We ran r2SCAN on Ti solute atom at the Σ3 (112) symmetric tilt grain boundary about [1$\bar{1}$0] in fcc Cu (one solute atom per 0.63 nm²) (remark: not checked against measurements) and found that its surface segregation energy from a substitutional site in bulk Cu, solute left at its as-cleaved site (negative if bound) is 0.12 eV.
When Ni at the Cu(111)/Ru(0001) coincidence interface (one solute atom per 0.72 nm², matched at 13:12 surface cells, rotated by 16.1°, Ru strained by -2.7% and -2.7%) is calculated with r2SCAN (remark: not checked against measurements; an idealized interface, with no sites tried inside the Ru; the conductor would break within itself first), the impurity segregation energy at the cleaved Ru surface with respect to a substitutional site in the Cu bulk (negative values favour segregation) is 0.82 eV.
We ran r2SCAN on Pd at the Cu(111)/β-Si$_{3}$N$_{4}$(0001) coincidence interface (one solute atom per 0.50 nm², matched at 9:1 surface cells, rotated by 0°, Si3N4 strained by -0.3% and -0.3%) (remark: not checked against measurements; an idealized interface, with no sites tried inside the Si3N4; the conductor would break within itself first; the fracture surfaces are metastable) and found that its ΔE$_{seg}$^s, bulk Cu substitutional site → Cu fracture surface (negative if segregation is favored) is -0.14 eV.
When Zr at the Cu(111)/3C-SiC(111) coincidence interface with Si-terminated SiC (one solute atom per 0.72 nm², matched at 13:9 surface cells, rotated by 13.9°, SiC strained by -1.4% and -1.4%) is calculated with r2SCAN (remark: not checked against measurements; an idealized interface, with no sites tried inside the SiC; the conductor would break within itself first; includes a transfer of charge that parted faces wouldn't have), the E$_{seg}$,FS (solute, bulk Cu substitutional site to SiC fracture surface, negative if bound) is -0.63 eV.
When Ag at the Cu(111)/bcc Ta(110) coincidence interface (one solute atom per 0.78 nm², matched at 14:10 surface cells, rotated by 10.2°, Ta strained by 3.1% and -2.7%) is calculated with r2SCAN (remark: not checked against measurements; an idealized interface, with no sites tried inside the Ta; the conductor would break within itself first), the ΔE$_{seg}$^s, bulk Cu substitutional site → Cu fracture surface (negative if segregation is favored) is -0.59 eV.
We ran r2SCAN on Ru at the Cu(111)/N-terminated wurtzite AlN(000$\bar{1}$) coincidence interface (one solute atom per 0.72 nm², matched at 13:9 surface cells, rotated by 13.9°, AlN strained by -2.2% and -2.2%) (remark: not checked against measurements; an idealized interface, with no sites tried inside the AlN; the fracture surfaces are metastable; a lower, rearranged form isn't counted; the conductor would break within itself first; includes a transfer of charge that parted faces wouldn't have) and found that its E$_{seg}$,FS (solute, bulk Cu substitutional site to AlN fracture surface, negative if bound) is -0.89 eV.